Simulation summary

compound	space group	system	functional	remark	transverse Lorentz-force magnetoresistance Δρ/ρ (mean over three axes, B × MFP = 100 T nm) [%]	transverse Lorentz-force magnetoresistance Δρ/ρ (mean over three axes, B × MFP = 1000 T nm) [%]	longitudinal orbital magnetoresistance Δρ/ρ at Bℓ = 100 T nm, averaged over three axes [%]	longitudinal orbital magnetoresistance Δρ/ρ at Bℓ = 1000 T nm, averaged over three axes [%]
CaPtAl	Pnma, No. 62	structure optimized with r2SCAN, axes chosen so that c > a > b	r2SCAN + Boltzmann transport with a constant mean free path	not checked against measurements	3.1	73	1.7	31
SnTaS2	P63/mmc	r2SCAN structure	PBEsol + Boltzmann transport with a constant mean free path	not checked against measurements	1.6	22	0.74	5.4
HfSiSe	P4/nmm, No. 129	geometry optimized at the r²SCAN level	r2SCAN+SOC + Boltzmann transport with a constant mean free path	not checked against measurements	5.1	140	2.9	38
LaAl	Cmcm, No. 63	r2SCAN-optimized geometry, lattice parameters a > b > c	LAK + Boltzmann transport with a constant mean free path	not checked against measurements	5.7	130	1.9	24
antiperovskite La3AlC	-	geometry optimized at the r²SCAN level	r2SCAN + Boltzmann transport with a constant mean free path	not checked against measurements	4.9	92	2.6	22
CaPt5	P6/mmm, No. 191	geometry optimized at the r²SCAN level	r2SCAN + Boltzmann transport with a constant mean free path	not checked against measurements	2.5	51	0.92	13
Y3Ag3Ga8	Immm, No. 71	r2SCAN-relaxed structure, a < b < c	PBEsol + Boltzmann transport with a constant mean free path	not checked against measurements	3.7	78	1.7	27
BaPt2Cd4	P42/mnm	r2SCAN structure	r2SCAN + Boltzmann transport with a constant mean free path	not checked against measurements	3.9	73	1.4	24
ReGe2	C2/m, No. 12	crystal structure from r²SCAN, cell edges b, c, a in order of increasing length	PBEsol + Boltzmann transport with a constant mean free path	not checked against measurements	2.7	72	1.0	18
Ni2Zn3Si	Fd-3m, No. 227	geometry optimized at the r²SCAN level	LAK + Boltzmann transport with a constant mean free path	not checked against measurements	3.4	48	2.0	33
D022 Al3Hf	-	geometry optimized at the r²SCAN level	LAK + Boltzmann transport with a constant mean free path	not checked against measurements	0.60	24	0.26	9.1
orthorhombic IrSi	-	structure optimized with r2SCAN, axes chosen so that c > a > b	r2SCAN+SOC + Boltzmann transport with a constant mean free path	not checked against measurements; the lattice has imaginary phonons at 295 K in one or more functionals	0.98	35	0.19	8.4
LaGa2	P6/mmm, No. 191	geometry optimized at the r²SCAN level	r2SCAN+SOC + Boltzmann transport with a constant mean free path	not checked against measurements; the lattice has imaginary phonons at 295 K in one or more functionals	0.65	25	0.22	12
B2 YTl	-	geometry optimized at the r²SCAN level	r2SCAN+SOC + Boltzmann transport with a constant mean free path	not checked against measurements	0.74	40	0.42	18
MgCu4In	F-43m, No. 216	geometry optimized at the r²SCAN level	LAK + Boltzmann transport with a constant mean free path	not checked against measurements	1.6	45	0.90	23
Bi5Cu4S10	C2/m, No. 12	crystal structure from r²SCAN, cell edges b, c, a in order of increasing length	r2SCAN + Boltzmann transport with a constant mean free path	not checked against measurements	3.8	88	2.1	32